{"formula": "silicon (100)-(2×1) surface, dimer dangling bonds each saturated by one H", "case": "reaction Si-H* + HfCp(NMe2)3 → Si-Hf(C5H5)(NMe2)2* + HNMe2 (ligand exchange on a hydrogen-ended surface), slab model with a 1.18 nm² lateral cell", "xc": "ωB97M-V//r²SCAN+rVV10", "remark": "not checked against measurements", "adsorption energy before reaction (negative if bound) [eV]": -0.81, "reaction energy (from the separated reactants to the separated products) [eV]": -0.28, "reaction energy (from the separated reactants to the separated products, at the best site found) [eV]": -0.34, "reaction energy (from the separated reactants to the adsorbed products, before desorption) [eV]": -0.78, "desorption energy of the gaseous product [eV]": 0.50}
{"formula": "α-AlF3(01-12) plus one AlF3 unit", "case": "ligand transfer F* + SiCl3(CH3) → Cl* + SiFCl2(CH3), which hands Cl to the added Al atom (originally bonded to 5 F), periodic surface cell, 1.92 nm² in area", "xc": "HSE06-D3(BJ)//r²SCAN+rVV10", "remark": "not checked against measurements", "adsorption energy before reaction (negative if bound) [eV]": -0.77, "reaction energy (from the separated reactants to the separated products) [eV]": -0.19, "reaction energy (from the separated reactants to the adsorbed products, before desorption) [eV]": -1.27, "desorption energy of the gaseous product [eV]": 1.08}
{"formula": "amorphous HfO2 with 6.7 OH per nm²", "case": "reaction O-H* + AlMe2(OiPr) → O-AlMe(OiPr)* + CH4 (first ligand exchange), 1.19 nm² cell", "xc": "RPBE//r²SCAN+rVV10", "remark": "not checked against measurements; one patch of a glass that a learned potential made", "adsorption energy before reaction (negative if bound) [eV]": -0.49, "reaction energy (from the separated reactants to the separated products) [eV]": -1.57, "reaction energy (from the separated reactants to the separated products, at the best site found) [eV]": -2.21, "reaction energy (from the separated reactants to the adsorbed products, before desorption) [eV]": -1.26, "desorption energy of the gaseous product [eV]": -0.31}
{"formula": "α-cristobalite SiO2(101) surface with 4.9 single silanol groups/nm²", "case": "reaction O-H* + TiI4 → O-TiI3* + HI (first ligand exchange), simulation box cross-sectional area: 1.63 nm2", "xc": "HSE06-D3(BJ)//r²SCAN+rVV10 with a ωB97M-V cluster correction", "remark": "not checked against measurements", "adsorption energy before reaction (negative if bound) [eV]": -0.98, "reaction energy (from the separated reactants to the separated products) [eV]": -0.69, "reaction energy (from the separated reactants to the adsorbed products, before desorption) [eV]": -1.14, "desorption energy of the gaseous product [eV]": 0.44}